Simulation summary

| Compound | Symmetry | Case | Method | Result |
|---|---|---|---|---|
| CuAuI2 | Cmme | - | hybrid DFT (HSE06) | calculated band gap E<sub>g</sub> 2.14 eV |
| NiAs-type PbPt | - | (10-10) surface | RPBE | H adsorption energy (RPBE) -0.43 eV; DFT-RPBE CO adsorption energy -1.20 eV; ΔE_H* − ΔE_CO* from RPBE 0.77 eV |
| B<sub>6</sub>O<sub>12</sub>Tl<sub>2</sub>Zr | #148 | (0001) surface | r²SCAN+rVV10 | ionization energy 6.05 eV |
| MgN<sub>2</sub>Nb | #166 | (10-14) surface | DFT (r2SCAN) | r²SCAN barrier height E<sub>b</sub> for dissociative chemisorption of gaseous H<sub>2</sub> 0.69 eV; r2SCAN H<sub>2</sub>* dissociation barrier 0.75 eV; transition-state energy E<sub>TS</sub> for dissociative adsorption of H<sub>2</sub> (r²SCAN) 0.69 eV; adsorption energy of intact H<sub>2</sub> (r²SCAN) -0.06 eV; DFT-r2SCAN energy of side-by-side H<sub>2</sub> dissociation products 0.25 eV |